Calculated properties

When Ga substituting for Ni in La2NiPtO6 (C2/m) (1 in 4) is calculated with DFT-r2SCAN (remark: not the ground state), the lattice constant a is 9.716 Å, the lattice constant b is 5.522 Å, the lattice constant c is 5.675 Å, the mean distance from the doped site to its 6 nearest neighbours is 1.985 Å and the change in volume per atom is 0.350 %.
We ran DFT-r2SCAN on Ir substituting for Cd in Cd2SnO4 (Pbam) (1 in 8) and found that its lattice constant a is 5.570 Å, its lattice constant b is 10.04 Å, its lattice constant c is 3.218 Å, its mean distance from the doped site to its 6 nearest neighbours is 2.137 Å and its change in volume per atom is 1.318 %.
We ran DFT-r2SCAN on Ge3Si13 (P1) and found that its lattice constant a is 5.481 Å, its lattice constant b is 6.712 Å and its lattice constant c is 10.25 Å.
We ran DFT-r2SCAN on Cu2HfP2 (C2/m, no. 12) and found that its lattice constant a is 6.551 Å, its lattice constant b is 3.782 Å, its lattice constant c is 6.134 Å, its density is 8.032 g/cm³, its mean distance to the nearest neighbour is 2.371 Å and its mean distance from Cu to its 4 nearest neighbours is 2.320 Å.
When CrAg8 (I4/mmm, no. 139) is calculated with DFT-r2SCAN, the lattice constant a is 8.693 Å and the lattice constant c is 4.099 Å.
When Al substituting for Sn (site 1 of 3) in Sn3Ge6Si (Cm) (1 in 9) is calculated with DFT-r2SCAN, the lattice constant a is 13.80 Å, the lattice constant b is 4.163 Å, the lattice constant c is 10.24 Å, the mean distance from the doped site to its 4 nearest neighbours is 2.479 Å and the change in volume per atom is -1.292 %.
When a gold-for-palladium substitution (Au(Pd)) in CaYRhPd (F-43m, no. 216) (1/8 substitution) is calculated with DFT-r2SCAN, the lattice constant a is 6.904 Å, the mean distance from the doped site to its 8 nearest neighbours is 3.015 Å and the change in volume per atom is 0.514 %.
We ran DFT-r2SCAN on a phosphorus-for-carbon substitution (P(C)) (site 2 of 3) in Ta4TiC5 (R-3m, no. 166) (1/20 substitution) and found that its lattice constant a is 3.165 Å, its lattice constant c is 38.71 Å, its mean distance from the doped site to its 6 nearest neighbours is 2.421 Å and its change in volume per atom is 2.382 %.